Compound	Case	Functional	Remark	ΔH_298K for the reaction [eV]
reaction Mo((CH3)3CN)2Cl2(g) + 1/2 N2H4(g) → Mo(s) + 2 CH3C(CH2)CH3(g) + H2(g) + 3/2 N2(g) + 2 HCl(g)	-	ωB97M(2) with measured sublimation enthalpies	the same calculation in ωB97M-V missed its lab check	1.31
reaction Ru(cymene)(tmm)(g) + 14 (CH3)2NNH2(g) → Ru(s) + 14 CH3NCH2(g) + 14 HCN(g) + 24 H2(g)	cymene: p-cymene, tmm: trimethylenemethane	CCSD(T) with measured sublimation enthalpies	-	17.08